DFT results

Crystal, Symmetry, System, lab value, Theory, Remark, Calculated band gap [eV]
tetragonal YGeTaO6, "P4_2nm, no. 102", -, -, DFT (LDA), -, 2.5
monoclinic Mg2Zr3O8, "C2/m, no. 12", -, -, hybrid DFT (HSE06), -, 5.4
triclinic NO2, "P-1, no. 2", at 6 GPa, -, HSE06+D3, -, 3.8
orthorhombic PtPdGe2, "Pmn2_1, no. 31", "biaxial ε_∥ = +0.75%, (001) plane", -, hybrid DFT (HSE06), -, 0.0
orthorhombic Al3Sb2As, "Cmcm, no. 63", uniaxial strain ε = -1.2% along [001], -, DFT (r2SCAN), -, 0.0
Cu2ZnCdGa2S6, P1, -2.4% biaxial strain in the (001) plane, -, DD-RSH-CAM, -, 2.3
cubic Pb3SnS4, "Pm-3m, no. 221", -, -, TASK, -, 0.2
trigonal KPtO6I, "P312, no. 149", -, -, TPSSh, -, 3.1
trigonal BaFeRhO6, "P312, no. 149", at 3 GPa, -, hybrid DFT (HSE06), doubtful, 1.6
monoclinic HgBiSb, "C2/m, no. 12", -, -, MN12-SX, -, 0.0
rhombohedral C4Cl3CoO4Ge, "R3, no. 146", -, -, HSE06+D3, -, 4.7
trigonal SiC, "P3m1, no. 156", uniaxial strain ε = -1% along [1-100], "unstrained SiC (α, P63mc): band gap = 3.02 eV (indirect)", DFT (r2SCAN), -, 2.0
α-TiAu, -, -, -, WC, -, 0.0
stillwellite-type PbBPO5, -, -, -, hybrid DFT (HSE06), -, 6.1
rhombohedral Hg2Zn3Se4Te, "R3m, no. 160", at 4 GPa, -, hybrid DFT (HSE06), -, 0.8
Sc4Mn4PbSi3, I4mm, spins alternating (101) planes, -, hybrid DFT (HSE06), -, 0.0